formula	system	functional	remark	stable charge state across the a-InGaZn4O7 band gap [e]
Al on Zn's site near the interface of amorphous Al2O3 on amorphous InGaZn4O7	0.1 Å into the amorphous InGaZn4O7 from interface 1	r2SCAN	one site in one model; shallow levels aren't counted	1